Computed values

Task: estimate the r²SCAN-D4/SMD//B3LYP-D4 result for the aqueous cleavage of the Zn-O bond of Zn(OH)(H2O)2-OSn(OH)3 (a cluster model of an oxide of In, Ga, Zn or Sn, such as IGZO or ITO) by F⁻ (pathway with the entering group first bound to the metal, at 1 M etchant with 3 more explicit waters) (remark: this method missed its lab check; the metal has fewer neighbors than in many solids, so may react far more easily than its film; the metal may hold too few waters; ωB97M-V's barriers on metals are below measured ones; forms with a further bridge, which can be much lower, were left out).
Answer: Gibbs free energy of activation ΔG‡ at 25 °C for the greatest climb from the reactants or any previously reached minimum 35.5 kJ/mol and common logarithm of the transition-state theory (TST) rate per bond per second in 1 molar etchant at 25 °C 6.6

Task: estimate the r²SCAN result for an O atom (bonded to 1 In and 2 Ga; 2.62 Å from the defect) at an O vacancy holding one H (charge -1; as H on metal; the missing O was bonded to 3 In; nearest metals In at 1.9 Å, In at 1.9 Å, In at 2.0 Å, Zn at 2.9 Å and Ga at 3.5 Å) in InGaZnO4 (amorphous, quench rate = 3 K/ps) (remark: not checked against measurements; a learned potential made the glass; metals trap two of the electrons, and in HSE06 such forms are almost never as stable as charge +1; includes a lasting rearrangement of the glass; without the cell's charged background, about 0.2 eV higher per unit of positive charge; with the core hole its sign may differ).
Answer: O 1s XPS binding energy shift (initial-state approximation) referenced to the mean of all O sites in the defect-free film 0.23 eV and O 1s binding energy shift without final-state effects, relative to the same atom in the absence of the defect -0.36 eV

Task: estimate the PBEsol ΔSCF on r²SCAN geometries result for the mean line of the regular C atoms inside the electrode in a stack of amorphous HfO2 film with Ti3AlC(001) top and bottom electrodes (remark: one small model of the interface).
Answer: C 1s binding energy relative to the Fermi level, calibrated to one measured line 282.45 eV

Q: What does ωB97M-V//ωB97X-D3(BJ) give for the gas-phase dissociative electron attachment e⁻ + TaMe5 → TaMe4 + CH3⁻ (remark: not checked against measurements; a structure keeps a stray imaginary mode)?
A: The minimum energy thermochemically required for the reaction at 0 K is 2.30 eV.

Q: What does HSE06-D3(BJ)//r²SCAN+rVV10 give for H2 adsorbed on N-WCl4* on amorphous Si3N4 (4.3 NH2 nm⁻², 4.3 NH nm⁻²) formed from WCl5 and N-H* by HCl elimination (1.16 nm² of surface per supercell) (remark: not checked against measurements; one patch of a glass that a learned potential made; the slab has a lower form)?
A: The non-dissociative adsorption energy (negative if bound) is -0.07 eV.

Task: estimate the r²SCAN result for a complex of the O self-interstitial and a Ti dopant on a Hf site in m-hafnium oxide (ground-state structure at each charge state q) (remark: not checked against measurements).
Answer: V_rel (q = -2, E_F = VBM) -2.3 Å^3, ΔV_rel (q = -2, E_F = E_C) -4.0 Å^3, biaxial strain coefficient of the formation energy ((001) plane, tensile strain positive) in charge state -2, Fermi energy at the valence-band maximum 97 meV/% and dE^f/dε under [100] uniaxial tension, charge state -2, E_F = E_V 20 meV/%

Q: What does r²SCAN+rVV10 give for Ga-doped wurtzite ZnO with Ga on 4.17% of cation sites and charge-compensating vacancies on 2.08% of cation sites (unstressed, disorder represented by a single Zn45Ga2O48 quasirandom cell) (remark: not checked against measurements)?
A: The a lattice parameter is 3.226 angstrom and the cell length c is 5.187 angstrom.

Task: estimate the ωB97M-V//PBE0-D3(BJ) result for the gas-phase reaction WF(OH)5 → W(OH)5 + F.
Answer: BDE_298 423.6 kJ/mol, Gibbs energy change on reaction at 298 K and 1 bar 379 kJ/mol, Gibbs energy change on reaction at 500 K and 1 bar 350 kJ/mol and Gibbs energy change on reaction at 700 K and 1 bar 321 kJ/mol

Task: estimate the HSE result for near-interface O vacancy in Al2O3/Al0.25Ga0.75N(0001) (a-Al2O3 on Ga-face Al0.25Ga0.75N(0001), interface 1, 0.8 Å into the a-Al2O3, 2 Al + 1 Ga neighbours) (remark: one site in one model).
Answer: net spin moment of the cell at charge +1 1 μ_B, d_min(Al-Ga) across the vacancy, q = +1 3.27 angstrom and max. Hirshfeld spin per atom (Ga, q = +1) 0.36 μ_B

Task: estimate the PBEsol + Boltzmann transport with a constant mean free path result for Y2C3 (I-43d) (r2SCAN structure) (remark: not checked against measurements).
Answer: orbital MR (B ⊥ I, Bλ = 100 T nm, three-axis average) 3.5 %, orbital MR (B ⊥ I, Bλ = 1000 T nm, three-axis average) 96 %, orbital contribution to the longitudinal magnetoresistance at Bλ = 100 T nm, averaged over x, y and z 1.3 % and orbital contribution to the longitudinal magnetoresistance at Bλ = 1000 T nm, averaged over x, y and z 13 %

Q: What does transition-state theory on optB88-vdW//r²SCAN+rVV10 give for trimethylamine adsorbed on clean Cu(111) (0.88 nm² of surface per supercell) (remark: not checked against measurements)?
A: The activation energy of non-dissociative desorption at 250 °C (Arrhenius) is 0.78 eV, the log10 of the molecular desorption rate constant in s⁻¹ at 150 °C is 7.2, the log10 of the molecular desorption rate constant in s⁻¹ at 250 °C is 9.0, the log10 of the molecular desorption rate constant in s⁻¹ at 350 °C is 10.2 and the log10 of the molecular desorption rate constant in s⁻¹ at 450 °C is 11.1.

Task: estimate the r²SCAN+rVV10//rev-vdW-DF2 result for cyclo[CH(SiH)CHCHCHCH]* → cyclo[CH(Si)CHCHCHCH]* + H* on Si-terminated RhSi(011) (MnP type, b < a < c) (remark: not checked against measurements).
Answer: reaction energy E_rxn, non-interacting separate adsorbates 0.37 eV

Task: estimate the r²SCAN with HSE06 band edges result for a W dopant on an Al site in YAG (YAG) (Wyckoff 16a site, 6-fold coordinated by O, mean neighbour distance 1.92 Å) (remark: the carriers may be the host's own; a charge may not be stable).
Answer: lowest stable charge state -1 e

Q: What does r²SCAN+rVV10 give for a single Sb atom adsorbed on monolayer MoS2 (adsorbed without reacting with the surface) (remark: this method missed its lab check)?
A: The atomic binding energy to the surface, referenced to the atom in vacuum (positive if bound) is 0.28 eV.

Task: estimate the r²SCAN+rVV10 result for Pca2₁ Hf0.5Zr0.5O2 with 3.12% Ca on cation sites, compensated by vacancies on 1.56% of O sites ((111) layer biaxially strained by +3%, one Zr16Hf15CaO63 quasirandom cell, no configurational averaging).
Answer: ⟨Z*⟩ of Ca 2.52 e, ⟨Z*⟩ of Hf 5.21 e, ⟨Z*⟩ of Zr 5.30 e and ⟨Z*⟩ of O -2.63 e

Task: estimate the LAK on r²SCAN geometries result for a Zn atom (bonded to 4 O; 3.57 Å from the defect) at an O vacancy holding one H (charge +1; as H on metal; the missing O was bonded to 2 Ga and 2 Zn; nearest metals Zn at 1.6 Å, Zn at 1.9 Å, Ga at 3.1 Å, Zn at 3.1 Å and Ga at 3.2 Å) in amorphous Ga-Zn oxide (Ga:Zn = 1:1) (remark: such values missed their lab check; a learned potential made the glass; includes a lasting rearrangement of the glass).
Answer: C_Q(⁶⁷Zn) 15.2 MHz

Task: estimate the r²SCAN result for interstitial Li in amorphous MgAl2O4 (net charge +1, Fermi energy at midgap, cell average over ground-state sites) (remark: not checked against measurements; a learned potential made the glass).
Answer: solution energy referenced to bulk Li -1.98 eV and insertion energy relative to an isolated Li atom -3.55 eV

Task: estimate the r²SCAN result for the (111) surface of Ru (Fm-3m) (15.3 Å slab, relaxed in the 1×1 cell, cut between atomic planes 2.19 Å apart, for the outermost Ru atom).
Answer: outward displacement from the ideal bulk position -0.08 angstrom, in-plane shift Δr_∥ from the bulk lattice site 0.00 angstrom, QTAIM atomic charge -0.06 e and nearest-neighbor Ru-Ru distance 2.591 angstrom

Task: estimate the ωB97M-V//ωB97X-D3(BJ) result for gaseous GaCl2(OSiMe3) (name: dichloro(trimethylsiloxo)gallium).
Answer: ΔE for cation relaxation from the neutral equilibrium structure -0.97 eV and energy change of the anion on relaxation from the neutral geometry -1.51 eV

Q: What does CCSD(T)//ωB97X-D3(BJ) give for dissociative electron capture by gaseous TaO2(OH) to form the TaO2⁻ anion and neutral OH (remark: not checked against measurements)?
A: The minimum energy thermochemically required for the reaction at 0 K is 2.50 eV.

Q: What does r²SCAN+rVV10//rev-vdW-DF2 give for MoO(N(CH3)2) adsorbed on the Mo(110) surface (remark: the same calculation in rev-vdW-DF2 missed its lab check)?
A: The formation energy relative to Mo(s), CH4(g), NH3(g), H2O(g) and H2(g) is 0.01 eV.

Q: What does HSE give for an interstitial Ni atom in FeSi-type ruthenium monosilicide (remark: a lower state may be missing; a charge may not be stable; a further charge may be stable; this method missed its lab check)?
A: The lowest stable charge state is -2 e.

Q: What does HSE06 on r²SCAN+rVV10 geometries give for gallium-doped zinc blende AlN, 66.7 at.% on the cation sublattice (unstressed, disorder represented by a single Ga32Al16N48 quasirandom cell) (remark: not checked against measurements)?
A: The VBM position with the wurtzite VBM as zero, anion-aligned is -0.01 eV and the ΔCBM vs. wurtzite, anion alignment is -0.20 eV.

Task: estimate the r²SCAN+rVV10 on rescaled rev-vdW-DF2 geometries result for subsurface interstitial Cl under the Al-terminated θ-CuAl2(001) surface (1.4 Cl atoms/nm², most stable site up to 2.15 Å deep) (remark: the same calculation in rev-vdW-DF2 missed its lab check on pure metals).
Answer: reaction energy for HCl(g) → Cl(absorbed) + ½ H2(g) (negative if exothermic) 2.69 eV and energy referenced to chlorine adsorbed on the surface 4.29 eV